Calculated properties

Compound, Symmetry, System, Theory, Remark, Result
near-interface O vacancy in interface model 3 of SiO₂ on Si(001), -, "distance to interface 1 = 0.4 Å, in a-SiO₂, Si coordination number 2", HSE06 hybrid DFT, one site in one model; one charge is only metastable; this method missed its lab check, (+1/0) charge transition level above the VBM of amorphous SiO₂ 0.91 eV; energy from the +1/0 transition level up to the amorphous SiO₂ CBM 6.57 eV
product complex of the gas-phase protolysis Pt(CH3)3Cp + N2H4 → Pt(NH2NH)(CH3)3 + CpH, -, singlet state, PBE0-D3(BJ)//ωB97X-D3(BJ), not checked against measurements, "enthalpy minus the summed enthalpies of the isolated reactants, all at 298 K 64.9 kJ mol⁻¹"
the aqueous cleavage of the Ti-N bond of Ti(OH)3-NHTi(OH)3 (a cluster model of the oxidised surface of a nitride of Ti) by HF2⁻ with NH4⁺, -, "3 further explicit waters, etchant at 1 mol/L, its parts already together, a path on which the metal first binds the new group", PBE0-D3(BJ)/SMD//B3LYP-D4, "this method missed its lab check; includes the metal's uptake of water; the metal may hold too few waters; forms with a further bridge, which can be much lower, were left out", "Gibbs free energy of association of the separated reactants into the reactant complex at 25 °C -15.6 kJ mol⁻¹; G(TS1) − G(separated reactants) for Ti–F formation at 25 °C -0.1 kJ mol⁻¹; Gibbs energy change at 25 °C from the separated reactants to the first intermediate (bond uncleaved, metal bearing a new group other than water) -52.9 kJ mol⁻¹; ΔG_TS2 relative to the free reactants (Ti-F bond forming, T = 25 °C) -27.6 kJ mol⁻¹; relative Gibbs energy ΔG of INT2 (bond uncleaved, incoming non-water group bound to the metal, 25 °C, separated reactants as zero) -64.8 kJ mol⁻¹; G_rel of the product complex (25 °C, reference: infinitely separated reactants) -120.3 kJ mol⁻¹"
amorphous InGaO_x (In/Ga = 1/1), -, "Ga atom (bonded to 4 O; 3.88 Å from the defect) at an O vacancy (charge +2; the missing O was bonded to 2 In and 1 Ga; nearest metals In at 2.3 Å, In at 2.4 Å, Ga at 3.3 Å, In at 3.4 Å and In at 3.6 Å)", r2SCAN meta-GGA, such values missed their lab check; a learned potential made the glass, ⁷¹Ga quadrupolar coupling constant C_Q -17.2 MHz; EFG asymmetry parameter η 0.87
sinoite (disilicon dinitride oxide), -, "C substituting for N paired with C substituting for N, charge 0, spin 1, about C1 symmetry, nucleus: N with 3 Si at 1.72 to 1.73 Å, 2.83 Å from the atom with the most spin", HSE06 hybrid DFT, -, p contribution to the site's PAW-sphere spin magnetisation 0.020 electrons
aqueous oxidation of the Si-H bond of SiH(NH₂)₂-H (a cluster model of hydrogen-rich nitride or polysilazane) by HO₂⁻, -, "3 more waters included explicitly, 1 mol dm⁻³ etchant, oxidation proceeds stepwise", ωB97M-V/C-PCM//B3LYP-D4, this method missed its lab check, "Gibbs free energy of association of the separated reactants into the reactant complex at 25 °C 21.3 kJ mol⁻¹; ΔG_TS1 referenced to the separate reactants (Si–O bond making and H transfer, T = 25 °C) 44.1 kJ mol⁻¹; Gibbs free energy of the first intermediate (adduct) relative to the separated reactants at 25 °C 21.3 kJ mol⁻¹; ΔG‡(TS2, H transfer) measured from the separated reactants at 25 °C 30.0 kJ mol⁻¹; Gibbs free energy change from the separated reactants to the second intermediate, an adduct, at 25 °C 5.7 kJ mol⁻¹; Gibbs free energy of the third transition state (Si–O bond formation with 2 H transfers) relative to the separated reactants at 25 °C 72.2 kJ mol⁻¹"
bare GaN (10-10) substrate, -, "F atom (bonded to Xe, and to Ga of the surface) of intact adsorbed XeF2, at a coverage of 1.01/nm²", r²SCAN ΔSCF on r²SCAN+rVV10 geometries, "not checked against measurements; at best metastable, as a reacted form is lower", ΔBE_initial(F 1s) vs. F bonded to Xe in XeF₂(g) 0.79 eV
decomposition of surface-bound Rh(CH₂CHCH₂)₃ to surface-bound Rh(CH₂CHCH₂)₂(CH₂CHCH) and H on Rh(111) with 1.9 coadsorbed CH₂CHCH₂ per nm², -, 1.57 nm² of surface per periodic cell, optB88-vdW//rev-vdW-DF2, "the same calculation in rev-vdW-DF2 missed its lab check on clean surfaces' barriers; the barrier may be far too high, as the path may not begin at the reactant's lowest pose; the clean surface was searched harder than the layer", "ΔΔE_TS (covered − clean, each vs. gas phase) 0.10 eV"
rhombohedral perovskite lanthanum aluminum oxide, -, "Al vacancy, net spin moment: 3 μB for charge +2, 2 μB for charge +1", r2SCAN meta-GGA, "the same atoms are lower as another defect; the spin is unsure; from an extrapolated curve; such barriers missed their lab check, and real ones can be far lower", "classical hole trapping barrier from configuration-coordinate potential energy curves, defect charge +1 before capture 0.16 eV; Marcus barrier for hole capture in charge state +1 0.18 eV"
Co(CH₂CHCH₂)(CO)₃* → Co(CO)₃* + CH₂CHCH₂* on N(CH₃)₂-precovered (2.6 nm⁻²) Co/Si-terminated CoSi(100), -, 1.56 nm² of surface per periodic cell, RPBE//rev-vdW-DF2, "the path may rise further; only an estimate, as no saddle converged; further bonds break past the saddle", TS energy vs. gas-phase reactant 1.02 eV
ZrSiO₄ (zirconium orthosilicate), I4₁/amd, "Co at an interstitial site, at the chemical-potential limit giving the lowest formation energy, Δμ(Co) = 0 eV (elemental reference)", r²SCAN with HSE06 band edges, a lower state may be missing; not checked against measurements, E_form (E_F at midgap) 2.57 eV
tetragonal (P42/nmc) Hf0.5Zr0.5O2 with La on 6.25% of the cation sites and Ta on 6.25% of the cation sites, -, "clamped to the polar phase's (001) plane at 0% biaxial strain, in its own lowest orientation, one quasi-random Hf14Zr14La2Ta2O64 cell", HSE06 on r²SCAN+rVV10 geometries, "the same calculation in r2SCAN+rVV10 missed its lab check; the tetragonal cell is distorted, and is tetragonal only on average", energy relative to the polar orthorhombic Pca2_1 film 26.7 meV per formula unit